Calculated properties

At the HSE06 level, SrIn2S4 (Cccm) shows a calculated band gap of 3.25 eV.